When ZrNbAs in I4/mmm (-0.8% biaxial strain in the (001) plane) is calculated with HISS, the calculated bandgap energy is 0.00 eV.
We ran WC on Mo2Nb3N5 in P-6m2 and found that its calculated bandgap energy is 0.00 eV.
We ran DFT-HSE06 on Hg₃STe₂ in C2 and found that its calculated bandgap energy is 1.60 eV.
When LaYCu₂ in Amm2 is calculated with HISS, the calculated bandgap energy is 0.00 eV.
We ran r²SCAN+D3(BJ)-ATM on La₂C in P3̄m1 and found that its calculated bandgap energy is 0.00 eV.
When Ca₂Ga₂S₅ in P3̄m1 is calculated with HSE06+D3, the calculated bandgap energy is 1.77 eV.
We ran DFT-HSE06 on Nb₃Mo₃Al₂ in R32 and found that its calculated bandgap energy is 0.00 eV.
In the lab, unstrained Ta2O5 (phase not stated) shows a band gap of 4.0 eV. We ran DFT-HSE06 on B-tantalum(V) oxide (-1.5% biaxial strain in the (001) plane, other dimensions held) and found that its calculated bandgap energy is 4.83 eV.
We ran DFT-HSE06 on Na3P in P6/mmm and found that its calculated bandgap energy is 0.82 eV.
When Sc3ZnN in P63/m is calculated with HISS, the calculated bandgap energy is 0.00 eV.
When RbK₂NbO₄ in I4̄2m is calculated with DD-r²SCANH, the calculated bandgap energy is 7.37 eV.
We ran DFT (LDA) on Cd2Be2SeTe3 in P3m1 and found that its calculated bandgap energy is 0.64 eV.